We ran DFT-HSE06 on tetragonal Sc$_{2}$Pt$_{2}$BiSb (P-4m2, no. 115) and found that its calculated smallest direct gap is 0.52 eV, its calculated band gap in the presence of spin-orbit coupling is 0.34 eV, its crystal density is 10.27 g/cc and its E$_{hull}$ (compound itself excluded from the hull) is 2 meV atom⁻¹.
When orthorhombic ordered In$_{0.25}$Ga$_{0.75}$As (Pmn2$_{1}$, no. 31) is calculated with Boltzmann equation in the hybrid HSE06, the HSE06 BTE fraction of phonon thermal conductivity arising from intermode tunneling at 300 K is 0.72 %, the lattice thermal conductivity anisotropy ratio κ$_{max}$/κ$_{min}$ at 300 K (BTE, HSE06) is 1.05, the HSE06 Boltzmann-transport lattice thermal conductivity κ$_{l}$ along the poorest-conducting direction at 300 K is 19.22 W m⁻¹ K⁻¹, the HSE06-BTE average phonon linewidth normalized by frequency at 300 K is 0.61 % and the average lattice thermal conductivity at 300 K (HSE06) is 19.8 W m⁻¹ K⁻¹.
When tetragonal Mg$_{2}$CdAs$_{2}$ (I4$_{1}$/acd, no. 142) is calculated with DFT-r2SCAN, the bulk modulus B$_{0}$ is 54 GPa.
We ran DFT-r2SCAN on perovskite LaScO$_{3}$ and found that its crystal density is 5.78 g/cc, its E$_{hull}$ (compound itself excluded from the hull) is -63 meV atom⁻¹ and its cohesion energy is 7.13 eV atom⁻¹. Experimentally, it has a density of 5.786 g/cm³ (perovskite, from unit-cell volume).
When the (0001) surface of trigonal LiAlP$_{2}$S$_{6}$ (P-31c, no. 163) is calculated with r2SCAN+rVV10, the E$_{surf}$ is 0.1 J/m^2.
We ran r2SCAN+DMFT at 600 K with a fixed double counting on cubic MgCo (Fd-3m, no. 227) (double counting: fixed, bands: r2scan, kelvin: 600) and found that its change in resistivity ρ on lowering the assumed scattering rate from Γ to Γ/10 is 71 %.